Simulation summary

monoclinic Ag2ICl4 (C2/m, no. 12) | r²SCAN+rVV10 | average Bader charge of Ag: 0.72 e | average Bader charge of I: 0.48 e | average Bader charge of Cl: -0.48 e
tetragonal GdScGe (I4/mmm, no. 139) | r²SCAN | Sc quadrupolar coupling magnitude: 8.21 MHz | highest Sc NQR frequency: 1.62 MHz | zz component of the Ge electric-field-gradient tensor in its principal axis system: -0.89 ×10²¹ V/m² | germanium electric field gradient (EFG) asymmetry parameter: 0.00 | Ge quadrupolar coupling magnitude: 4.21 MHz | highest Ge NQR frequency: 0.701 MHz
cubic AgCu3Ni4O12 (Im-3, no. 204) | r²SCAN+U | theoretical density: 6.49 g/cm3
monoclinic Rb3Y2ThS6 (C2/m, no. 12) | r²SCAN+rVV10 | electron occupation of the 4p subshell per rubidium atom: 6.0 | band center ε_4p − E_F of occupied Rb states: -12.93 eV | electron occupation of the 4d subshell per yttrium atom: 1.8 | electron occupation of the 6d subshell per thorium atom: 2.4 | electron occupation of the 5f subshell per thorium atom: 0.6 | band center ε_5f − E_F of occupied Th states: -3.84 eV
orthorhombic Ba3Ag3Zn8 (Immm, no. 71) | r²SCAN | unscreened Drude ħω_p: 3.75 eV | lowest principal unscreened plasma frequency: 2.71 eV | lowest volume plasmon energy E_p: 8.84 eV | plasmonic figure of merit −ε′/ε″ at 633 nm: 0.43 | fraction of incident sunlight absorbed by an opaque specimen: 38 % | visible light transmission (VLT) through a 10 nm film: 32 %
orthorhombic Sr2LaNbN4 (Pmn21, no. 31) | r²SCAN | linear pressure coefficient of E_g: -12.4 meV/GPa | calculated ∂E_g/∂(ln V): 0.97 eV | hydrostatic bulk modulus: 77.7 GPa
monoclinic La6As2PSe3 (C2/m, no. 12) | r²SCAN+rVV10 | zz component of the As electric-field-gradient tensor in its principal axis system: 1.11 ×10²¹ V/m² | arsenic electric field gradient (EFG) asymmetry parameter: 0.09 | As quadrupolar coupling magnitude: 8.36 MHz | highest As NQR frequency: 4.19 MHz | zz component of the P electric-field-gradient tensor in its principal axis system: 0.45 ×10²¹ V/m² | phosphorus electric field gradient (EFG) asymmetry parameter: 0.26
monoclinic LaPd2Zn2 (C2/m, no. 12) | r²SCAN | DOS at the Fermi level: 0.53 per eV per atom